{"formula": "clean Mo(110)", "case": "surface Mo atom (bonded to 10 Mo, and to 2 C of the adsorbate; 0.1 Å above the adsorbate-free surface's top heavy atom; one of 2 alike) beside intact adsorbed hexafluoroacetylacetone (enol), adsorption density 0.89 nm⁻²", "xc": "PBEsol ΔSCF on r²SCAN+rVV10 geometries", "remark": "its lab check passed, but had no case like this", "Mo 3d5/2 core-electron binding energy (CEBE) from EF on a scale anchored to one measured line [eV]": 227.64, "Mo 3d5/2 binding energy shift relative to the substrate peak [eV]": -0.26}